Computed values

RhNi3Y2B4C2 (C222) / r2SCAN meta-GGA / volume 11.1 Å³/atom
PdCaPO6 (P312), (0001) in-plane biaxial strain of -2.4% / r2SCAN meta-GGA / lattice constant a 4.761 Å / lattice constant c 5.101 Å / density 4.536 g/cm³ / mean distance to the nearest neighbour 1.790 Å / shortest distance from P to its first shell of neighbours 1.690 Å / longest distance from P to its first shell of neighbours 1.690 Å
Co2N (Pbcn) / PBEsol+DMFT / largest lasting moment of a d shell in the paramagnet 0.300 μB / largest instantaneous moment of a d shell 1.542 μB / mass enhancement of the quasiparticles 1.631
MoLaN3 (P21/m), (001) in-plane biaxial strain of -1% / GAM / energy relative to the unstrained cell 2.157 meV/atom / mean in-plane stress, positive in tension -1.712 GPa